Calculated properties

substitutional Cl on the O site in amorphous Ga-Zn-O (Ga:Zn = 1:1), on a host O site, original nearest neighbours Ga (1.83 Å), Ga (1.88 Å) and Zn (1.99 Å) | HSE06 (relaxed in HSE06) (remark: a learned potential made the glass; not checked against measurements; one site in one model; one of its charges may have a lower form; includes a lasting rearrangement of the glass) | transition level below conduction band (+1/-1): -0.10 eV